Calculated properties

Task: estimate the r2SCAN+rVV10//rev-vdW-DF2 result for CH$_{4}$/NiAl(100) (Al-terminated) (remark: the same calculation in rev-vdW-DF2 missed its lab check on binding energies).
Answer: harmonic free energy of adsorption at 10 Pa (200 °C) 0.68 eV, harmonic free energy of adsorption at 10 Pa (300 °C) 0.83 eV and harmonic free energy of adsorption at 10 Pa (400 °C) 0.97 eV